Computed values

r2SCAN with HSE06 band edges run on HfO2 (P42/nmc), interstitial Ta, in the growth that favours it most, with chemical potentials relative to the elements of 0 eV for Ta (remark: a lower state may be missing; not checked against measurements) finished: energy of formation for net charge +3 with the electron chemical potential at the VBM = -7.11 eV, energy of formation for net charge +2 with the electron chemical potential at the VBM = -3.13 eV, energy of formation for net charge +1 with the electron chemical potential at the VBM = 0.82 eV
r2SCAN+rVV10 on rescaled rev-vdW-DF2 geometries run on Pd(111) with one Pd atom 4.5 Å below the surface replaced by C, C relaxes off the site (remark: the same calculation in rev-vdW-DF2 missed its lab check on pure metals) finished: formation energy of substitutional C at the Pd site with respect to CH₄(g) − 2 H₂(g) and Pd(s) = 2.79 eV
ωB97M-V//r2SCAN+rVV10 with a CCSD(T) cluster correction run on amorphous SiO₂ (4.1 OH/nm²), etch step (*O)SiF3 + HF(g) + NH3(g) → *OH + NH3(g) + SiF4(g) (HF breaking the last Si-O back bond, with NH3 as the proton's relay; once the site has reacted with 2 HF), at a site where one Si atom starts bonded to F at 1.56, F at 1.57, F at 1.57, O at 1.60 Å, 1.45 nm² cell (remark: not checked against measurements; one patch of a glass that a learned potential made; one site of one small amorphous model; the surface is metastable, as it has a lower form) finished: joint adsorption energy of both molecules prior to reaction, with negative values for bound states = -1.16 eV, net reaction energy including product desorption, relative to the separated reactants = -0.16 eV, reaction energy before product desorption, relative to the separated reactants = -1.00 eV, total desorption energy of both volatile products = 0.84 eV
ωB97X-D3(BJ) run on gaseous CClI2⁻, singlet, anion of: chlorodiiodomethyl radical finished: d(C–Cl) = 1.830 angstrom, distance from the carbon centre to a ligand iodine atom = 2.232 angstrom, Cl–C–I angle = 104 °, θ(I–C–I) = 103 °
PBEsol run on H at the Σ9 (111)/(-1-15)[1-10] asymmetric tilt grain boundary in fcc Cu, one solute atom per 1.00 nm² (remark: the same calculation in r2SCAN missed its lab check) finished: min E_seg vs. interstitial solute in bulk Cu (E_seg < 0: segregation favored) = -0.08 eV
r2SCAN run on H-terminated Si(100)-(2×1) (initially one H per dimer atom) with 6.8 H atoms per nm² replaced by F, recoil ejection of F from the surface, kick along the outward normal to the F atom, which has 1 F-Si bond to the surface and is outermost, 1.18 nm² cell at 0 K finished: F–Si bond length to the surface before the recoil = 1.61 angstrom, pre-recoil Bader charge QB of the F that receives the kick = -0.85 e
PBEsol ΔSCF on r2SCAN+rVV10 geometries run on clean (0001) surface of ruthenium, C atom (in C14H17Ru; bonded to 3 C and Ru; C-C 1.43 to 1.50 Å, C-Ru 2.17 Å) of the adsorbed product of the step Ru(EtCp)2 → C14H17Ru* + H* (Ru(EtCp)2 dissociates at a C-H bond of an ethyl's CH3), coverage 0.99 per nm² (remark: not checked against measurements; the product may have lower forms; the hole is probably overscreened in this small cell; a charge-transfer final state, so the main line may lie higher) finished: core-level C 1s binding-energy shift (relative to C bonded to 3 C and Ru in gaseous Ru(EtCp)2, after adding the adsorbate-free surface's work function) = 0.55 eV
HSE06 on r2SCAN+rVV10 geometries run on polar Pca2₁ phase of Hf₀.₅Zr₀.₅O₂ with 3.12 cat.% Zn and compensating vacancies on 1.56% of O sites, (111) film at -2% biaxial strain, one quasi-random Zr16Hf15ZnO63 cell (remark: not checked against measurements) finished: theoretical band-gap energy (counting any defect levels) = 5.2 eV
r2SCAN run on (Mg, Zr)-codoped w-AlN with Mg on 4.17% and Zr on 4.17% of cation sites, stress-free, one quasi-random Al44Mg2Zr2N48 cell, single domain (remark: not checked against measurements) finished: second-order elastic constant C11 = 378 GPa, second-order elastic constant C12 = 138 GPa, second-order elastic constant C13 = 111 GPa, second-order elastic constant C33 = 341 GPa, second-order elastic constant C44 = 115 GPa
ωB97M-V/SMD//B3LYP-D4 run on third transition state in the aqueous cleavage of the Si-N bond of SiF3-NHSiH3 (a cluster model of silicon nitride) by F⁻, 1 further explicit water, etchant at 1 mol/L, associative path; at this point: Si-N breaks finished: Wiberg bond order (WBO) of the silicon–nitrogen bond to the leaving group = 0.05, IAO atomic charge at the Si centre = 2.03 e, IAO partial charge of the leaving nitrogen atom = -1.02 e
ωB97X-D3(BJ) run on the reactant complex of the gas-phase protolysis RhF6 + N2H4 → Rh(NH2NH)F5 + HF, quartet finished: d(Rh–F) for the bond broken by the reaction = 1.93 angstrom, Rh-F Mayer bond order (bond broken by the reaction) = 0.58, d(H–N) for the bond broken by the reaction = 1.05 angstrom, H-N Mayer bond order (bond broken by the reaction) = 0.86, distance between the Rh and N atoms that become bonded in the reaction = 3.68 angstrom, MBO(Rh–N) for the bond formed during the reaction = 0.00
r2SCAN on r2SCAN+rVV10 geometries run on free-standing (110) film of 7 cation layers cut from zinc blende (F-43m) GaN, indexed on a 4.5 × 4.5 × 4.5 Å cell, bare (remark: not checked against measurements) finished: surface energy σ (mean of both faces) = 2.0 J/m², total energy minus that of bulk wurtzite (B4, P63mc) = 532.3 meV per cation, energy of the crystal that it was cut from relative to the bulk wurtzite (P63mc) phase = 13.8 meV per cation, abs(E_vac(top face) − E_vac(bottom face)) = 0.00 eV
r2SCAN-D4//ωB97X-D3(BJ) run on Rh(CH₂CHCH₂)(CO)₂ + HI → RhH(CH₂CHCH₂)I(CO)₂ (gas phase, oxidative addition) (remark: the same calculation in ωB97M-V missed its lab check on transition metals' reaction enthalpies; the path may end in a higher isomer of the product) finished: ΔH_rxn at 298 K = -63.9 kJ mol⁻¹
ωB97M-V//ωB97X-D3(BJ) run on electron-impact cracking of B(SiH₃)Cl₂ gas to B(SiH₃)Cl⁺ + Cl + 2e⁻ (remark: not checked against measurements) finished: thermochemical onset at 0 K = 11.86 eV
ωB97X-D3(BJ) run on gaseous BMe2(OCH2CF3), name: dimethyl(2,2,2-trifluoroethoxy)borane finished: B Hirshfeld charge = 0.23 e, least positive Hirshfeld (stockholder) charge on one coordinated methyl group = -0.07 e, most positive Hirshfeld partial charge among the CH3 ligands = -0.06 e, Hirshfeld charge on the 2,2,2-trifluoroethoxo ligand = -0.10 e
r2SCAN-D4//ωB97X-D3(BJ) run on OH⁻ formation from Zr(OH)₂ by gas-phase DEA with loss of neutral Zr(OH) (remark: not checked against measurements; a ground state's spin is unsure) finished: thermochemical onset at 0 K = 3.92 eV